DFT results

7-cation-layer free-standing (0001) slab of hexagonal wurtzite GaN (P63mc), 2×2 cell, with 3 × (OH⁻ added on the positive face and H⁺ added on the negative face), doped with 1 Y for Ga per 35 Å² cell, dopants in the outermost cation layer at the polarization's negative face | PBEsol on r²SCAN+rVV10 geometries (remark: the same calculation in r2SCAN+rVV10 missed its lab check) | ΔE_seg of Y from the middle of the slab (favorable if < 0): -0.037 eV per Y